{"formula": "InGa4Sb5", "sg": "Imm2", "case": "(100) surface, 6.6 Å film", "xc": "PBEsol", "ionization potential [eV]": 4.67}
{"formula": "tetragonal WRhPt", "sg": "I4mm", "xc": "MS-PBEl", "DOS within ~0.2 eV of EF [states/eV per atom]": 0.706, "⟨vF⟩ [10⁵ m/s]": 5.284}
{"formula": "BaPt2Ga2", "case": "(100) film, about 9 Å thick, with Sn for the outermost Ga", "xc": "HSE06", "WF [eV]": 3.37}
{"formula": "orthorhombic Sn3Si3N8", "sg": "Imm2", "xc": "r²SCAN", "compression modulus [GPa]": 234}